First-principles data

- amorphous InGaZnO4, O atom (bonded to 1 In and 2 Ga; 3.14 Å from the defect) at an O vacancy holding one H (charge -1; as H on metal; the missing O was bonded to 2 In and 2 Zn; nearest metals In at 2.0 Å, Zn at 2.0 Å, In at 2.5 Å, Zn at 2.8 Å and Ga at 3.6 Å): LAK on r2SCAN geometries (remark: such values missed their lab check; a learned potential made the glass; it may ionize in a larger cell; metals trap two of the electrons, and in HSE06 such forms are almost never as stable as charge +1) ¹⁷O quadrupolar coupling constant C_Q 4.27 MHz